First-principles data

## dissociation step *CH3C → *CH3 + *C on the (110) facet of CoAl terminated by both Al and Co
harmonic transition-state theory on r2SCAN+rVV10//rev-vdW-DF2 results
remark: the same calculation in rev-vdW-DF2 missed its lab check on barriers; the slab's lower magnetic state isn't used
base-10 logarithm of the per-site reverse rate constant in s⁻¹ at 300 °C and unit coverages: 1.5